{"formula": "LaGdCu2O2Te2", "sg": "P4mm", "xc": "DFT-r2SCAN", "largest spin magnetic moment in an atom-centered sphere [μB]": 6.86}
{"formula": "Ca3Ni4Si4", "sg": "Immm", "xc": "DFT-r2SCAN", "cell volume per atom [A^3/atom]": 17.1}
{"formula": "rhombohedral BaMgIn₂", "sg": "R-3m, no. 166", "xc": "DFT-r2SCAN", "abs. cross section per particle volume (small sphere in water, 400–700 nm) [μm²/μm³]": 15, "abs. cross section per particle volume (small sphere in water, 700–1350 nm) [μm²/μm³]": 5.3}
{"formula": "monoclinic La₃Ni₂Au₄", "sg": "C2/m, no. 12", "xc": "DFT-r2SCAN", "formation energy from the elements [eV/atom]": -0.66}